LDA predicts that trigonal MoVSe3Te [P3m1] (with the lattice vectors of WMoSe3Te) has an electronic density of states near the Fermi level (within about 0.4 eV) of 0.375 states/eV per atom, a degree of spin polarisation around EF of -20.38 % and a largest atomic spin magnetic moment of 0.816 μB.
PBEsol gives monoclinic Zn2LiO3 [C2/c] (under uniaxial strain of -2.4% in the [010] direction) (remark: doubtful) an electronic density of states near the Fermi level (within about 0.4 eV) of 0.554 states/eV per atom.
LDA gives monoclinic In7Cu2Ag2Au [P2] (-2% (001) biaxial strain) an electronic density of states near the Fermi level (within about 0.4 eV) of 0.351 states/eV per atom.
r2SCAN gives Hf3Nb3C2N4 [C2/m] an electronic density of states near the Fermi level (within about 0.4 eV) of 0.333 states/eV per atom.